* PaGeSe (space group No. 139), (001)-oriented surface: r2SCAN+rVV10 vacuum work function 4.14 eV
* LaRh2Si2 (space group No. 139), (112)-oriented surface: r2SCAN+rVV10 vacuum work function 3.86 eV
* Ba2BiSb2 (space group Immm), (011) surface: DFT-PBE vacuum work function 3.24 eV
* Hf2S (dihafnium sulfide) (space group No. 194), (10-10)-oriented surface: DFT-r2SCAN vacuum work function 4.05 eV